Simulation summary

PBEsol ΔSCF on r2SCAN+rVV10 geometries run on pristine Pt(111), surface Pt atom (bonded to 9 Pt, and to Ge of the adsorbate; 0.1 Å above the adsorbate-free surface's top heavy atom) beside the adsorbed product of the step GeH4 → GeH3* + H*, adsorbate coverage of 0.94 per nm² (remark: its lab check passed, but had no case like this; the program warned about the relaxation's electronic state; the product may have lower forms) finished: Pt 4f7/2 core-level binding energy relative to E_F (calibrated against one experimental peak) = 71.29 eV, E_B(Pt 4f7/2) − E_B(substrate Pt 4f7/2) = 0.22 eV